Calculations on hexagonal LaIr<sub>2</sub>In<sub>9</sub> (P6/mmm) with TM yield a computed band gap of 0.00 eV.